Computed values

Crystal	Case	Theory	Remark	Result
bare Mo(110)	reaction Mo(NtBu)2(NMe2)2 → Mo(NtBu)2(NMe2)* + NMe2* (Mo(NtBu)2(NMe2)2 = bis(tert-butylimido)bis(dimethylamido)molybdenum) at a full inhibitor layer of pyridine (bound by pyridine → C5H4N* + ½ H2; 4.6 per nm²), 1.54 nm² cell, gas at 10 Pa	transition-state theory on rev-vdW-DF2//r²SCAN+rVV10	not checked against measurements; from a constrained structure, not a true saddle; the final products' energy is unknown; with estimated vibrations	log10 of the site-normalised net rate (s⁻¹) at 150 °C, parallel reactions not considered -52.9; log10 of the site-normalised net rate (s⁻¹) at 250 °C, parallel reactions not considered -44.2; log10 of the site-normalised net rate (s⁻¹) at 350 °C, parallel reactions not considered -38.3
α-cristobalite SiO2(101) surface with 4.9 single silanol groups per nm²	Cl atom (in Cl3H2MoN; bonded to Mo; accepting 2 H bonds from O) of the adsorbed product of the step O-MoCl4* + NH3 → O-MoCl3(NH2)* + HCl (earlier: MoCl5 binds at O-H and loses Cl as HCl), coverage = 0.61/nm2	r²SCAN ΔSCF on r²SCAN+rVV10 geometries	not checked against measurements; the product may have lower forms	Cl 2p3/2 core-level shift with respect to H-bound Cl in gaseous HCl -2.85 eV; initial-state contribution to the chlorine 2p3/2 chemical shift from chlorine bonded to hydrogen in HCl vapour -0.43 eV; screening contribution to the Cl 2p3/2 binding energy shift with respect to Cl bound to H in gaseous HCl -2.42 eV